Q: What does WC give for hexagonal HfTiSbP [No. 187] (5% unlike-species pairs, P3m1 ordering) (remark: doubtful: it includes the strain energy of another functional's geometry)?
A: The formation energy is -1.01 eV/atom.